First-principles data

With r²SCAN + Landauer transport, we obtain for the Σ51 (551)[1-10] symmetric tilt grain boundary in bcc W (remark: this method missed its lab check) a specific resistance of 1.22 fΩ m², a mean electron reflection probability of 49.7 % and a ballistic Landauer conductance per unit area of 0.4080 ×10¹⁵ S/m².
With CCSD(T) with measured sublimation enthalpies, we obtain for the reaction Ni(tmeda)Cl2(g) + [Al(CH3)3]2(g) → Ni(s) + 2 Al(CH3)2Cl(g) + tmeda(g) + C2H2(g) + 2 H2(g) (tmeda: tetramethylethylenediamine) a ΔH(298 K) of reaction of 2.73 eV.
Calculations on In adatom on freestanding monolayer 1T-SnS2 with HSE06 hybrid DFT (remark: such sites, shapes and spins missed their lab check) yield a net magnetic moment from spin at q = +2 of 1 μB, a dNN(In–S), q = +2 of 2.60 Å, a Δz of In above the outermost atomic plane (q = +2) of 1.64 Å, a Bader (QTAIM) charge of the In atom, q = +2 of 1.08 e, a net magnetic moment from spin at q = +1 of 0.0 μB and a dNN(In–S), q = +1 of 3.03 Å.
Calculations on the gas-phase dissociation PdH(acac)⁻ → Pd(acac)⁻ + H (acac: acetylacetonato) with ωB97M-V//ωB97X-D3(BJ) (remark: not checked against measurements) yield a fragmentation energy at 0 K of 3.04 eV.
With RPBE, we obtain for tungsten at the coincidence-lattice interface of molybdenum (110) with the nitrogen-terminated (111) face of TiN (one solute atom per 0.98 nm², with TiN strained 0.2% and -2.7% to fit a 14:13 surface-cell match at 0.8° rotation) (remark: not checked against measurements; an idealized interface, with no sites tried inside the TiN) a solute segregation energy to the lowest-energy site from a substitutional site in bulk Mo (negative if bound) of 0.01 eV.
Calculations on an In atom (bonded to 5 O at 2.02 to 2.25 Å) in In-Ga-Zn oxide (amorphous, 5:1:3 metal atomic ratio) (defect-free, melt-quenched sample 2) with LAK on r²SCAN geometries (remark: such values missed their lab check, which had only other elements; a learned potential made the glass; the sign means little, as η is near 1) yield an indium-115 quadrupolar coupling C_Q of 192 MHz.
With scalar-relativistic r²SCAN, we obtain for the isolated neutral Mo–W diatomic system (collision: head-on, energy: CM frame, electronic state: lowest found) (remark: not checked against measurements; lacks spin-orbit coupling, which matters here) a r_min(E = 1 eV) of 1.664 Å, a r_min(E = 3 eV) of 1.615 Å, a r_min(E = 10 eV) of 1.508 Å, a r_min(E = 30 eV) of 1.357 Å and a r_min(E = 100 eV) of 1.146 Å.
With rev-vdW-DF2, we obtain for the reaction H2* → 2 H* on Si-terminated tetragonal MoSi2(112) precovered with 16.9 Si per nm² (1.24 nm² surface supercell) (remark: this method missed its lab check on clean surfaces' barriers; the surface itself rearranges; the layer rearranges into a lower form than its reference; the layer has a lower arrangement that the search missed; counts from the reactant's rearranged layer) an activation energy from the adsorbed reactant of 0.76 eV and an Ea,rev (from separately adsorbed products) of 2.08 eV.
With r²SCAN + spin-orbit coupling, we obtain for L12 TaRh3 (Pm-3m) (remark: not checked against measurements) a ballistic-limit conductance per cross-sectional area, current crossing the (001) plane of 0.756 ×10¹⁵ S/m², a ballistic-limit conductance per cross-sectional area, current crossing the (110) plane of 0.727 ×10¹⁵ S/m², a ballistic-limit conductance per cross-sectional area, current crossing the (111) plane of 0.741 ×10¹⁵ S/m² and an orientation-averaged ballistic conductance per unit area of 0.741 ×10¹⁵ S/m².
Calculations on randomly placed Ni vacancies in NiAl (Pm-3m) (6.1 per 100 lattice sites, or 12% of the Ni sites, atoms at rest, averaged over directions) with r²SCAN + Kubo-Greenwood on PBEsol geometries (remark: not checked against measurements) yield a ρ_res of 21.3 μΩ-cm and a residual resistivity per unit defect concentration of 3.5 μΩ cm per % of sites.
With optB88-vdW//r²SCAN+rVV10, we obtain for tricarbonyl(trimethylenemethane)ruthenium adsorbed on a full inhibitor layer of butanoic acid (bound by nPrCOOH + OH* → C4H7O2* + H2O; 0.7 per nm²) on methylated amorphous SiO2 (a model of SiOCH), with 2.8 Si-CH3 and 1.4 OH per nm² (1.45 nm² cell) (remark: not checked against measurements; one patch of a glass that a learned potential made; the slab may have a lower form) an E_ads of the molecule (negative = bound) of -0.73 eV.
Calculations on the reaction in water from reactants Si(OH)(NH2)3 and H3PO4 to products NH3 and Si(OH)(NH2)2(OP(O)(OH)2) (solutes in molecular (undissociated) form, 1 M in pure water, implicit solvation only) with LC-ωPBE-D3(BJ)/SMD//B3LYP-D4 (remark: checked against only a few measurements) yield a Gibbs free energy of reaction at 25 °C of -77.8 kJ/mol.
With scalar-relativistic CCSD(T), we obtain for the isolated neutral Mn–Nb diatomic system (lowest state found, E(AB) − E(A) − E(B)) (remark: not checked against measurements) a pair potential V(r) at r = 0.8 Å of 289.6 eV, a pair potential V(r) at r = 0.9 Å of 163.3 eV, a pair potential V(r) at r = 1 Å of 93.66 eV and a pair potential V(r) at r = 1.8 Å of -1.248 eV.
Calculations on the aqueous oxidation of the Si-H bond of SiH(SiH3)2-H (a cluster model of silicon) by H2O2 with H3O⁺ (3 more explicit waters, c(etchant) = 1 mol/L, etchant preassembled, oxidation in one step) with ωB97M-V/SMD//B3LYP-D4 (remark: this method missed its lab check) yield an electronic energy of the entrance-channel complex relative to the separated-reactant asymptote of -20.3 kJ/mol and a product complex (PC) electronic energy relative to infinitely separated reactants of -449.1 kJ/mol.
With LAK on r²SCAN geometries, we obtain for a Zn atom (neighbours O at 1.97, 2.09, 2.12, 2.16 and 2.21 Å; nearest metal Zn at 2.82 Å; 2.71 Å from the defect) at an O vacancy holding two H (charge +1; as two H on metals; the missing O was bonded to 2 Ga and 2 Zn; nearest metals Ga at 2.2 Å, Zn at 2.4 Å, Ga at 2.4 Å, Zn at 2.6 Å and Ga at 3.6 Å) in a-Ga-Zn-O (cation ratio Ga:Zn = 2:1) (remark: a learned potential made the glass; the isotropic part lacks core polarization; this form is never the stable one in HSE06) an a_iso(⁶⁷Zn) of -9.9 MHz, a principal value of A(⁶⁷Zn) with the smallest magnitude of -9.7 MHz, a ⁶⁷Zn hyperfine principal value (intermediate in magnitude) of -10.0 MHz and a principal ⁶⁷Zn HFCC (largest in magnitude) of -10.1 MHz.
With rev-vdW-DF2, we obtain for the CH3C_ad → CH3_ad + Cad step on the Si-terminated PtSi(011) slab (bulk cell with b < a < c) (remark: this method missed its lab check; the surface itself rearranges) an activation energy from the adsorbed reactant of 2.71 eV.